Computed values

BiMg2FeO6 (R3) by r2SCAN+U and HSE06 -> wavenumber of the highest-lying longitudinal polar phonon 667 cm⁻¹
orthorhombic HgGdCsSe3 (Cmcm, no. 63) by r2SCAN+rVV10 and PBEsol -> wavenumber of the highest-lying longitudinal polar phonon 200 cm⁻¹